formula	symmetry	theory	result
HgSnF6	R-3	DFT (r2SCAN)	mercury 5d occupation number per atom 9.9; normalized first moment of the occupied Hg 5d projected density of states about the VBM -3.01 eV; tin 5s occupation number per atom 0.5; normalized first moment of the occupied Sn 5s projected density of states about the VBM -6.04 eV; tin 5p occupation number per atom 0.6; normalized first moment of the occupied Sn 5p projected density of states about the VBM -3.39 eV
InB5O8(OH)2	C2	DFT (r2SCAN)	non-SOC r2SCAN band gap 5.39 eV
Heusler InCu2Ho	-	DFT (r2SCAN)	incompressibility 98 GPa
Mn2Cr3V	Cm, monoclinic	DFT (r2SCAN)	stiffness coefficient c44 64.0 GPa; stiffness coefficient c55 89.9 GPa; stiffness coefficient c66 90.8 GPa; stiffness coefficient c15 1.3 GPa; stiffness coefficient c25 0.1 GPa; stiffness coefficient c35 0.3 GPa
ZnNi4Sc3	R-3m, rhombohedral	DFT (r2SCAN)	orbital-resolved DOS at EF for Sc 3d (eV⁻¹ per Sc atom) 0.59; orbital-resolved DOS at EF for Ni 3d (eV⁻¹ per Ni atom) 0.50; orbital-resolved DOS at EF for Zn 3d (eV⁻¹ per Zn atom) 0.010
Ti5BSb3	P63/mcm	DFT (r2SCAN)	D(EF) 0.37 per eV per atom
Pu2Cl3F	C2/m, monoclinic	r2SCAN+rVV10	total magnetic moment per atom 2.00 μ_B/atom
Nb3Ti2B6	Cmmm, orthorhombic	DFT (r2SCAN)	reflectance (λ = 450 nm) 45 %; reflectance (λ = 550 nm) 48 %; reflectance (λ = 633 nm) 51 %; reflectance (λ = 650 nm) 52 %